DFT results

a-InGaZnO$_{4}$ (low density, 4.75 g/cc), O atom (bonded to 2 In and 1 Ga at 1.82 to 2.15 Å), quenched, defect-free, sample ID 2 / LAK on r²SCAN geometries (remark: such values missed their lab check; a learned potential made the glass) / ¹⁷O quadrupole coupling constant (C_Q): 4.63 MHz